First-principles data

Task: estimate the PET-OMAD-S (machine-learned potential) result for GeSi7 [P-4m2] (ε_[001] = -4.5%, uniaxial).
Answer: strain energy per atom 11.00 meV per atom and uniaxial stress (tension positive) -3.583 GPa

In the lab, unstrained LuPd2Sn (BiF3 type, Fm-3m) shows a band gap of 0 eV (a metal, no gap).
Q: What does HSE06 give for full-Heusler LuPd2Sn (at the lattice parameters of ScPd2Sn)?
A: The calculated VBM–CBM gap is 0.00 eV.

Q: What does r2SCAN give for rhombohedral Ca3SiO5 [R3m] (-1.2% (10-10) biaxial strain)?
A: The wavenumber of the lowest-lying optical phonon at the Brillouin zone centre (negative if imaginary) is 58.75 cm⁻¹.

Task: estimate the PBEsol result for LiLa2FeO6 [R-3] (remark: not the ground state).
Answer: atomic volume 11.0 Å3/atom

Task: estimate the r2SCAN result for Mo3CuAl2 [P2/m].
Answer: electronic DOS in a window of about ±0.2 eV centered on the Fermi energy 0.486 states/eV per atom, Drude plasma energy ħω_p averaged over directions 5.625 eV and (ρλ)_avg over directions 10.25 10⁻¹⁶ Ω m²

Q: What does PET-OMat-S (machine-learned potential) give for Sn2As2Te5 [Cm]?
A: The wavenumber of the lowest-lying optical phonon at the Brillouin zone centre (negative if imaginary) is -60.40 cm⁻¹.

Task: estimate the PET-OMat-S (machine-learned potential) result for Ti5C2N3 [P-6m2].
Answer: atomic volume 10.2 Å3/atom

Task: estimate the HISS+SOC result for AlInGa2As3Sb [Amm2] (+4.5% biaxial strain in the (001) plane, other dimensions held).
Answer: calculated VBM–CBM gap 0.27 eV

Q: What does PBEsol give for Ta2MoPd [P4/mmm]?
A: The electronic DOS in a window of about ±0.2 eV centered on the Fermi energy is 0.813 states/eV per atom, the ⟨vF⟩ is 4.291 10⁵ m/s, the Hill-averaged shear modulus GH is 75.59 GPa, the VRH Young's modulus is 204.5 GPa, the second-order elastic constant C11 is 345.3 GPa and the second-order elastic constant C12 is 189.8 GPa.

Q: What does r2SCAN+D3(BJ) give for Sc2HfN2 [R-3m]?
A: The heat of formation is -1.74 eV atom⁻¹.

Q: What does r2SCAN+SOC give for Ge4C [R3m] (+2% (0001) biaxial strain)?
A: The atomic volume is 19.0 Å3/atom.

Q: What does HSE06 give for MgTaIrZn [F-43m] (remark: without LO-TO splitting)?
A: The highest phonon wavenumber at q = 0 (without LO–TO splitting) is 312 cm⁻¹.

Task: estimate the optB88-vdW result for SrAu5 [F-43m].
Answer: wavenumber of the lowest-lying optical phonon at the Brillouin zone centre (negative if imaginary) 40.90 cm⁻¹

Task: estimate the r2SCAN result for CdHg3SSeTe2 [Amm2].
Answer: atomic volume 31.4 Å3/atom

Q: What does SCAN give for SnSiGe2 [P-4m2]?
A: The atomic volume is 24.7 Å3/atom.

Task: estimate the LDA result for HgGeS [P3m1] (-1.2% (0001) biaxial strain) (remark: doubtful: it relaxed to a cell whose proportions differ from the given one's by over 8%).
Answer: wavenumber of the lowest-lying optical phonon at the Brillouin zone centre (negative if imaginary) 25.96 cm⁻¹